| compound | case | method | remark | defect concentration at which κ_latt(300 K) is 10% below its defect-free value [cm^-3] | defect concentration at which κ_latt(300 K) is 50% below its defect-free value [cm^-3] |
|---|---|---|---|---|---|
| zinc-blende SiC | W-on-C substitution (WC), charge state +4, W relaxed off-center, resembling an interstitial–vacancy pair, free-carrier scattering neglected | HSE06 (partly with r2SCAN force constants) + T-matrix and Boltzmann transport | the same calculation in r2SCAN missed its lab check on dopants that give free carriers; the defect's scattering is probably a little low; may not be converged in the phonon mesh | 8.5e+17 | 1.3e+19 |